DFT results

Within r2SCAN, the (001) surface of cobalt nickel silicide (CoNiSi4) (space group C2/m) (6.4 Å thick film) is found to have a density of states within about 0.2 eV of the Fermi energy of 0.380 states/eV per atom.
The (001) surface of copper arsenide (Cu2As) (space group P4/nmm) (5.9 Å thick film) was studied in PBE+D3(BJ), where its density of states within about 0.2 eV of the Fermi energy equals 0.450 states/eV per atom.
Fe2GeSi (space group P21) was studied in PBE, where its density of states within about 0.2 eV of the Fermi energy equals 0.853 states/eV per atom, its degree of spin polarisation around EF equals -63.91 % and its maximum spin magnetic moment on a single atom equals 1.097 μB.
The (001) surface of Co-Ni compound CoNi (space group Fd-3m) (6.9 Å thick film) was studied in r2SCAN, where its density of states within about 0.2 eV of the Fermi energy equals 1.109 states/eV per atom, its degree of spin polarisation around EF equals -77.07 % and its maximum spin magnetic moment on a single atom equals 2.015 μB.
The (111) surface of Ir-Sn compound IrSn2 (space group Fm-3m) (3.7 Å thick film) was studied in r2SCAN, where its density of states within about 0.2 eV of the Fermi energy equals 0.372 states/eV per atom.
Within PBE, the (10-10) surface of hafnium zirconium carbide (HfZrC2) (space group R-3m) (5.7 Å thick film) is found to have a density of states within about 0.2 eV of the Fermi energy of 0.645 states/eV per atom.
The (010) surface of W2GeSi3 (space group Amm2) (9.2 Å thick film) was studied in PBE (remark: doubtful), where its density of states within about 0.2 eV of the Fermi energy equals 0.509 states/eV per atom.
A (110) film of AgSe (about 10 Å thick, with Br for the outermost Se) was studied in PBE, where its density of states within about 0.2 eV of the Fermi energy equals 0.767 states/eV per atom.